Calculated properties

[HSE06 hybrid DFT] diamond cubic Si (space group Fd-3m), Bi on Si's site next to a vacancy of Si, in its lowest form at each charge (remark: the spin is unsure): ΔEf (q = 0) at a hydrostatic volume change ΔV/V0 = -1.5% = 7 meV, ΔEf (q = 0) at a hydrostatic volume change ΔV/V0 = +1.5% = -26 meV, change in defect formation energy at +2% biaxial strain in the (001) plane, most favorable orientation, charge state 0 = -143 meV, change in defect formation energy at -1% strain under uniaxial stress along [110] for charge state 0, most favorable orientation = -16 meV, change in defect formation energy at +1% strain under uniaxial stress along [110] for charge state 0, most favorable orientation = -41 meV
[r2SCAN meta-GGA] Mo on Ni sites at the coincidence-matched bcc Ta(110)/NiAl(110) interface, one solute atom per 0.70 nm², matched at 2:3 surface cells, rotated by 0°, Ta strained by 0.1% and 0.1% (remark: this method missed its lab check; an idealized interface, with no sites tried inside the Ta; the conductor would break within itself first): Rice-Wang embrittlement energy per solute atom, signed negative for embrittlers and positive for cohesion enhancers, solute ending up on the Ta fracture surface = 1.11 eV, change in the Griffith work of interfacial separation due to the solute (solute on the Ta fracture surface) = 0.26 J/m^2
[r2SCAN meta-GGA] HfZrO4 (space group Pc), (F_O + Sc_Hf) complex, polar orthorhombic phase, Hf and Zr in alternate (001) planes, charge 0, on the O site with 2 Hf at 2.04 to 2.13 Å and 1 Zr at 2.17 Å: average Bader charge of 2 O atoms 4.9 Å from the defect center = -1.33 e
[HSE06 ΔSCF on r²SCAN geometries] In2O3 in the amorphous phase, O atom (neighbours In at 2.15 Å (which has 5 O), In at 2.16 Å (5 O), In at 2.27 Å (4 O), In at 2.33 Å (6 O); 2.94 Å from the defect) at an O vacancy (charge 0; the missing O was bonded to 3 In; nearest metals In at 1.9 Å, In at 2.0 Å, In at 2.3 Å, In at 2.5 Å and In at 3.4 Å) (remark: not checked against measurements; a learned potential made the glass; it may ionize in a larger cell; includes a lasting rearrangement of the glass): O 1s XPS binding energy shift vs. the mean over O atoms in the defect-free film = 0.16 eV